r2SCAN meta-GGA run on ScIn6Se2S6 (Fm-3m, cubic) finished: volume = 23.4 Å³ per atom
r2SCAN+rVV10 run on In2S3 (P63mc, hexagonal) finished: density = 4.81 g/cm³, cohesive energy = 3.64 eV/atom [expt.: In2S3 (I41/amd): cohesive energy 3.45 eV per atom (heats of formation); In2S3 (β, I41/amd): density 4.61 g/cm³]
r2SCAN meta-GGA run on (100) Sr2Si5N8 surface (Pmn21, orthorhombic) finished: surface energy = 1.98 J/m²
GGA-PBEsol run on Rh4Cd3Pb (Im-3m) finished: shear modulus = 62 GPa, Young's modulus = 166 GPa
r2SCAN meta-GGA run on ZnGa3 (Cm, monoclinic) finished: bulk modulus = 64 GPa
r2SCANh run on InO (I4/mmm, tetragonal) finished: net magnetic moment = 0.00 μB per atom
r2SCAN+rVV10 run on InGaSe3 (Cm) finished: computed band gap = 0.79 eV
r2SCAN meta-GGA run on CuTaVO6 (P21/c, monoclinic) finished: volume = 10.8 Å³ per atom